Calculated properties

r2SCAN on r2SCAN+rVV10 geometries predicts that a surface Ir atom (bonded to 9 Ir, and to N of the adsorbate; 1.0 Å below the adsorbate-free surface's top heavy atom; one of 2 alike) beside intact adsorbed Sn(NMe2)4 on p(2×2)-O/Ir(111) (0.25 ML, fcc hollow) (adsorbed at a surface density of 0.98 × 10¹⁴ per cm²) (remark: partly dissociated, with a bond stretched by over 18%) has a Bader effective charge of iridium in the ground state of 0.16 e and a net Bader charge of the core-ionized iridium atom, core-hole charge included of -0.01 e.